Simulation summary

NiGeSb in R-3m, #166; DFT (r2SCAN); E$_{form}$: -0.09 eV/atom
Cd2HfO4 in C2/m; DFT (r2SCAN); E$_{form}$: -2.25 eV/atom
MgPtPdGe in Pmmm; MACE-MPA-0 (machine-learned potential); E$_{form}$: -0.59 eV/atom
Mo1 S1 Se3 V1 in P3m1, No. 156; HSE06+D3(BJ); E$_{form}$: -0.88 eV/atom
KHBr$_2$ in R-3m, #166; rSCAN (remark: doubtful: it includes the strain energy of another functional's geometry); E$_{form}$: -1.20 eV/atom
HgZn2SSe2 in P3m1; DFT (r2SCAN); E$_{form}$: -0.64 eV/atom
CaCd$_2$La in Fm-3m, #225; vdW-DF-cx (remark: doubtful: it includes the strain energy of another functional's geometry); E$_{form}$: -0.36 eV/atom
ordered Cd$_{0.25}$Hg$_{0.75}$Te in R3m, #160; DFT-PBEsol; E$_{form}$: -0.20 eV/atom